First-principles data

formula, space group, system, theory, remark, result, experiment
CdCaSi2O6, C2/c, -, r2SCAN, -, volume per atom 12.2 A^3/atom, -
AcOBr, P4/nmm, -, PBEsol, -, magnetization M 0.00 Bohr magnetons per atom, -
KI3Cl2, P2/c, -, "r²SCAN, of the electrons alone, at long wavelengths", -, birefringence magnitude 1.191; RI 2.269, -
Zr2HIBr5, Pm, -, optB86b-vdW, -, volume per atom 29.4 A^3/atom, -
TaO2F, Pmma, -, r²SCAN+rVV10, -, volume per atom 14.9 A^3/atom, -
cadmium beryllium telluride (CdBe3Te4), I-42m, -, vdW-DF3-opt2, -, mass per unit volume 5.37 g/cm³; formation energy with respect to competing phases 37 meV/atom, -
zinc molybdenum oxide (Zn2Mo3O8), P6_3mc, -, r²SCANh, -, ΔHf -1.99 eV atom⁻¹, -
double perovskite LuBa2SbO6, -, start: r²SCAN, GW (G0W0@r²SCAN), -, calculated band gap Eg 6.01 eV, -
intermetallic ZrCu2Cd (211) surface, Fm-3m, -, r2SCAN, -, specific surface energy 1.75 J/m2, -
intermetallic CaMgPb2, Fm-3m, "wavelength: 555, thickness: 10", PBEsol, -, smallest principal plasma frequency ħω_p 7.72 eV; intermediate principal plasma energy normalized to the largest 1; reflectance (555 nm) 49 %; LSPR quality factor −ε′/ε″ (λ = 555 nm) 0.41; L* value 77; CIELAB a* 12, -
intermetallic Mg2RuRh, Pmmn, -, r2SCAN, -, volume per atom 15.1 A^3/atom, -
TlTaSe2, P63/mmc, -, r2SCAN, -, magnetization M 0.00 Bohr magnetons per atom, -
Al4GaSb5O20, Cmmm, -, r2SCAN, -, magnetization M 0.00 Bohr magnetons per atom, -
B3AsP2, R3m, -, r2SCAN, -, magnetization M 0.00 Bohr magnetons per atom, -
ZrTeS2, P2_1/m, -, r²SCAN+rVV10, -, volume per atom 23.3 A^3/atom, -
Y3CI4, C2/m, -, r²SCAN+rVV10, -, volume per atom 30.4 A^3/atom, -
bismuth rhodium sulfide (BiRhS), P2_13, -, r2SCAN, -, mass per unit volume 9.67 g/cm³; formation energy with respect to competing phases -69 meV/atom; cohesion energy 4.05 eV atom⁻¹, "density 9.88 g/cm³ (pyrite-type derivative, 298 K, X-ray density)"
Zn11PbP4I12, Pm, -, r²SCAN with spin-orbit coupling, -, "valence-band-edge spin splitting calculated with r²SCAN 109 meV; Rashba parameter at the VBM (r2SCAN) 0.74 eV Å; uniaxial share of the spin texture around the valence band maximum, calculated with r2SCAN 99 %; overall proportion of VBM spin polarization along one axis from r2SCAN 99 %; CBM spin splitting (r2SCAN) 44 meV", -
Al3Zn2Sb3Se2, Imm2, -, "a calculation of effective masses (r²SCAN on HSE06's structure, without spin-orbit coupling)", -, hole effective mass in the lightest direction 0.12 mₑ; effective hole mass mh* along the direction of largest mass 14.35 mₑ; splitting between the top two valence bands at the VBM 0.69 eV; minimum energy separation to the next conduction band for states near the CBM 0.65 eV; closest approach in energy of the top valence band to the next lower band around the VBM 0.39 eV; mean m* of the heavier charge carrier (r²SCAN) 0.30 mₑ, -
yttrium nickel silicide (YNiSi2), Cmcm, -, r2SCAN, -, mass per unit volume 5.24 g/cm³; formation energy with respect to competing phases -30 meV/atom; cohesion energy 5.40 eV atom⁻¹; DOS at EF 0.34 per eV per atom, -
KGeBr3, R3c, -, "r²SCAN, of the electrons alone, at long wavelengths", -, birefringence magnitude 0.024; RI 2.053, -
NaKC6Cl, R3m, -, r²SCAN+rVV10, -, smallest principal plasma frequency ħω_p 1.16 eV; fraction of incident solar radiation absorbed by a flat surface 48 %; LSPR quality factor −ε′/ε″ (λ = 633 nm) 2.58; reflectance (633 nm) 59 %, -
yttrium rhodium germanide (Y3Rh2Ge3), Cmcm, -, PBEsol, -, current spin polarisation (positive for majority spin) 0.0 %, -
PrTeBr, P4/nmm, -, r²SCAN+rVV10, 4f levels left out, calculated Eg^dir 0.82 eV, -